Computed values

GeC3O8 [C2] was studied in GLLB-SC, where its reciprocal of the direction-averaged inverse hole effective mass equals 2.300 mₑ.
alpha-quartz silica [P3121] (ε_biax = +2.4% in the (0001) plane) was studied in DFT-PBEsol (remark: doubtful), where its reciprocal of the direction-averaged inverse hole effective mass equals 3.480 mₑ.
Within WC, Sr3WO6 [R-3] (remark: doubtful) is found to have a reciprocal of the direction-averaged inverse hole effective mass of 3.422 mₑ.
Within DFT-PBEsol, NaAlTe2 [I4/mcm] (uniaxially strained by +1.5% along [100]) (remark: doubtful) is found to have a reciprocal of the direction-averaged inverse hole effective mass of 0.487 mₑ.
tetragonal lanthanum niobate (shear strain of +4.5% between the [110] and [001] directions) was studied in SCAN (remark: doubtful), where its reciprocal of the direction-averaged inverse hole effective mass equals 2.316 mₑ.
In3AlO6 [R3] (uniaxially strained by +0.75% along [1-100]) was studied in DFT-PBEsol (remark: doubtful), where its reciprocal of the direction-averaged inverse hole effective mass equals 2.315 mₑ.
Within DFT-PBEsol, InGaAl2O6 [R3] (ε_biax = -3.6% in the (10-10) plane) (remark: doubtful) is found to have a reciprocal of the direction-averaged inverse hole effective mass of 1.545 mₑ.
NbVO5 [Cm] (at a pressure of 12 GPa) was studied in DFT-PBE, where its reciprocal of the direction-averaged inverse hole effective mass equals 1.889 mₑ.
Within PBE+D3, cubic boron arsenide [F-43m] is found to have a reciprocal of the direction-averaged inverse hole effective mass of 0.234 mₑ.
Within DFT-PBE, PbSi5N8 [Pm] (remark: doubtful) is found to have a reciprocal of the direction-averaged inverse hole effective mass of 1.984 mₑ.
Within DFT-PBE, ScYN2 [P3m1] is found to have a reciprocal of the direction-averaged inverse hole effective mass of 0.460 mₑ, a G_Hill of 50.01 GPa, an E_VRH of 133.0 GPa, an elastic tensor component C11 of 184.7 GPa and an elastic tensor component C12 of 137.2 GPa.
Within PBE+D3, Al2AsSbO8 [P222] is found to have a reciprocal of the direction-averaged inverse hole effective mass of 4.868 mₑ.
Within DFT-PBEsol, MgHfTiO5 [Amm2] (-3.6% uniaxial strain along [001]) is found to have a reciprocal of the direction-averaged inverse hole effective mass of 3.229 mₑ, a ΔE vs. the undeformed cell of 10.22 meV atom⁻¹ and a stress along the uniaxial loading direction (positive for tension) of -7.070 GPa.
Within r2SCAN+rVV10, Cd2Bi2Se5 [P-3m1] is found to have a reciprocal of the direction-averaged inverse hole effective mass of 0.412 mₑ.
Zn8S7Se [P3m1] was studied in mBJ, where its reciprocal of the direction-averaged inverse hole effective mass equals 0.578 mₑ.
PbCaHf2O6 [P4/mmm] (at a pressure of 1.5 GPa) was studied in DFT-PBE (remark: doubtful), where its reciprocal of the direction-averaged inverse hole effective mass equals 1.476 mₑ.
Within DFT-PBEsol, TiSiC2 [P3m1] (remark: doubtful) is found to have a reciprocal of the direction-averaged inverse hole effective mass of 0.697 mₑ.
Ge2SSe [Amm2] was studied in rev-vdW-DF2, where its reciprocal of the direction-averaged inverse hole effective mass equals 0.165 mₑ.
Mg3CdZn2O6 [Cm] was studied in mBJ (remark: doubtful), where its reciprocal of the direction-averaged inverse hole effective mass equals 1.691 mₑ.
Within DFT-PBE, PbFCl-type CaFI is found to have a reciprocal of the direction-averaged inverse hole effective mass of 0.828 mₑ.
BaSrZr2O6 [Fm-3m] (at a pressure of 4 GPa) was studied in DFT-PBEsol (remark: doubtful), where its reciprocal of the direction-averaged inverse hole effective mass equals 1.202 mₑ.
Within DFT-PBE, GeSi11 [Cm] is found to have a reciprocal of the direction-averaged inverse hole effective mass of 0.208 mₑ.
Within DFT (r2SCAN), yttrium tantalate [P-4m2] is found to have a reciprocal of the direction-averaged inverse hole effective mass of 1.411 mₑ.
Pb3ZrTi2O9 [P4mm] (ε_biax = +1.5% in the (001) plane) was studied in DFT-PBE, where its reciprocal of the direction-averaged inverse hole effective mass equals 0.582 mₑ.